DFT results

B2Rh5Sc2Ta (space group P4/mbm, no. 127) / r2SCAN meta-GGA / product of resistivity and electron mean free path along the least favourable axis: 58.3 ×10⁻¹⁶ Ω m²
CuNi4Pd (space group C2/m, no. 12) / r2SCAN meta-GGA / product of resistivity and electron mean free path along the least favourable axis: 8.50 ×10⁻¹⁶ Ω m² / spin polarization of the current: 61 %
Al4FeGe2Lu2 (space group I4/mmm, no. 139) / r2SCAN meta-GGA / product of resistivity and electron mean free path along the least favourable axis: 28.4 ×10⁻¹⁶ Ω m²
Ba2Ge3InPt4 (space group P-4m2, no. 115) / r2SCAN meta-GGA / product of resistivity and electron mean free path along the least favourable axis: 27.5 ×10⁻¹⁶ Ω m²
Hf3N8NbZr3 (space group R-3m, no. 166) / r2SCAN meta-GGA / product of resistivity and electron mean free path along the least favourable axis: 14.5 ×10⁻¹⁶ Ω m²
Mg4IrPt3 (space group P4/mmm) / r2SCAN meta-GGA / product of resistivity and electron mean free path along the least favourable axis: 18.9 ×10⁻¹⁶ Ω m²
AgFeHf2 (space group P4/mmm, no. 123) / r2SCAN meta-GGA / product of resistivity and electron mean free path along the least favourable axis: 20.6 ×10⁻¹⁶ Ω m²
AlB4Cr (space group Immm, no. 71) / r2SCAN meta-GGA / product of resistivity and electron mean free path along the least favourable axis: 54.0 ×10⁻¹⁶ Ω m²